r²SCAN run on a-In–Ga–Zn–O with cation ratio In:Ga:Zn = 2:3:1, In atom (bonded to 5 O; 3.41 Å from the defect) at an O vacancy holding one H (charge +1; as H on metal; the missing O was bonded to 2 In and 2 Ga; nearest metals Ga at 1.9 Å, Ga at 2.4 Å, In at 2.4 Å, In at 2.8 Å and In at 3.4 Å) (remark: not checked against measurements; a learned potential made the glass; without the cell's charged background, about 0.2 eV higher per unit of positive charge; with the core hole its sign may differ) finished: In 1s binding energy shift in the initial-state approximation, relative to the In mean in the pristine film = -0.34 eV, ΔEB(In 1s, initial state) with respect to the same site in the defect-free cell = -0.01 eV
r²SCAN run on amorphous indium zinc oxide with an atomic In:Zn ratio of 1:1, In atom (neighbours O at 2.13, 2.19, 2.20, 2.23 and 2.26 Å; H at 1.95 Å; nearest metal Zn at 3.07 Å; 1.95 Å from the defect) at an O vacancy holding one H (charge -1; as H on metal; the missing O was bonded to 3 In; nearest metals In at 2.1 Å, In at 2.2 Å, In at 2.3 Å, Zn at 3.1 Å and Zn at 3.2 Å) (remark: not checked against measurements; a learned potential made the glass; it may ionize in a larger cell; metals trap two of the electrons, and in HSE06 such forms are almost never as stable as charge +1; without the cell's charged background, about 0.2 eV higher per unit of positive charge; with the core hole its sign may differ) finished: In 1s binding energy shift in the initial-state approximation, relative to the In mean in the pristine film = 0.12 eV, ΔEB(In 1s, initial state) with respect to the same site in the defect-free cell = 0.25 eV